First-principles data

Crystal; Space group; Method; Remark; Formation energy [eV/atom]
Pb3Sn2SeTe4; Cm; MS2; doubtful: it includes the strain energy of another functional's geometry; -0.34
Mg5CuO6; Cm; SevenNet-0 (machine-learned potential); -; -2.29